First-principles data

When Sc6SbAs2Se3 [C2/m, monoclinic] is calculated with r2SCAN, the average interband ε₂ between 800 and 2500 nm is 8.0.
When Na4Al3Ge3O12Br sodalite is calculated with r²SCAN shifted to the HSE06 gap, the long-wavelength limit of the optical refractive index n∞ is 1.54, the high-frequency dielectric constant is 2.37, the real refractive index (589 nm) is 1.56, the Abbe value is 49, the absorption threshold for vertical transitions at α = 1 μm⁻¹ is 5.51 eV and the theoretical absorption onset relative to the band gap is 0.04 eV.
We ran r2SCAN on CaYON [P4/mmm] and found that its formation enthalpy is -2.54 eV per atom.
When InGa2Sb3 [Cc] is calculated with r²SCAN+rVV10, the bandgap pressure coefficient αP is 133 meV/GPa, the theoretical dE_g/d ln V is -6.95 eV, the theoretical rate of change of the minimum vertical gap with the natural logarithm of volume is -6.95 eV and the inverse volume compressibility is 52.3 GPa.
We ran r2SCAN on K2Cu2HfSe4 [C2/m, monoclinic] and found that its mean atoms-in-molecules (AIM) basin volume for K is 20.8 Å^3, its mean atoms-in-molecules (AIM) basin volume for Cu is 13.7 Å^3, its mean atoms-in-molecules (AIM) basin volume for Hf is 13.5 Å^3 and its mean atoms-in-molecules (AIM) basin volume for Se is 31.6 Å^3.
When AgZn2Al [R-3m] is calculated with r2SCAN, the mean atoms-in-molecules (AIM) basin volume for Ag is 17.2 Å^3, the mean atoms-in-molecules (AIM) basin volume for Zn is 15.8 Å^3 and the mean atoms-in-molecules (AIM) basin volume for Al is 13.3 Å^3.
When Y5Bi4Te [Immm] is calculated with r²SCAN+rVV10, the electron occupation of the 4d subshell per yttrium atom is 2.0, the electron occupation of the 6s subshell per bismuth atom is 1.6, the normalized first moment of the occupied Bi 6s projected density of states about EF is -11.30 eV, the electron occupation of the 6p subshell per bismuth atom is 3.9, the normalized first moment of the occupied Bi 6p projected density of states about EF is -2.76 eV and the electron occupation of the 5s subshell per tellurium atom is 1.7.
We ran r²SCAN+U shifted to the HSE06 gap on BaCoRhO6 [P1, triclinic] and found that its n(589 nm) at 24° from the a axis is 2.71, its refractive index at 589 nm for light polarized at 34° to b is 3.03 and its 589 nm refractive index for polarization 42° off the c-axis is 3.66.
We ran r2SCAN on Na3Tl3RuO8 [C2/m, monoclinic] and found that its formation enthalpy is -1.20 eV per atom.
When Cs3Cd2Cl7 [I4/mmm, tetragonal] is calculated with r²SCAN+rVV10 shifted to the HSE06 gap, the absorption threshold for vertical transitions at α = 1 μm⁻¹ is 4.41 eV, the theoretical absorption onset relative to the band gap is 0.56 eV, the absorption threshold for vertical transitions at α = 10 μm⁻¹ is 5.93 eV, the direct contribution to the absorption coefficient at 589 nm is 0.00 per μm and the maximum theoretical PV efficiency for a 0.5-micrometer-thick absorber (direct absorption only) is 0.0 %.
We ran r²SCAN+U+rVV10 on In2GaCrBr6 [R-3, rhombohedral] and found that its valence-band hole effective mass within the ab plane is 0.44 mₑ and its c-axis hole mass mh,c is 0.50 mₑ.
When La12Co5In [Immm, orthorhombic] is calculated with r2SCAN, the nearest-neighbour Co–Co distance is 2.34 Å, the shortest La–Co bond length is 2.66 Å and the shortest La–In bond length is 3.53 Å.
When BaZn2F7 [Cmmm, orthorhombic] is calculated with r2SCAN, the shortest Zn–F bond length is 1.96 Å and the shortest Ba–F bond length is 2.72 Å.
When Ti4C2SbTe [P-6m2, hexagonal] is calculated with r2SCAN, the shortest Ti–C bond length is 2.18 Å, the shortest Ti–Te bond length is 2.82 Å and the shortest Ti–Sb bond length is 2.89 Å.
When SrLaPt2In4 [Amm2, orthorhombic] is calculated with r2SCAN, the plasma energy is 3.60 eV, the r.m.s. Fermi speed is 4.53 ×10⁵ m/s, the interconnect figure of merit ρλ is 19.3 ×10⁻¹⁶ Ω m², the min. plasma freq. is 3.47 eV, the ħω_p (max) is 3.78 eV and the product of bulk resistivity and mean free path (ρ0λ) along the optimal axis is 18.5 ×10⁻¹⁶ Ω m².
When NaBiCoF6 [P-31c, trigonal] is calculated with r²SCAN+U, the splitting between the top valence band and the next same-spin band is 0.00 eV.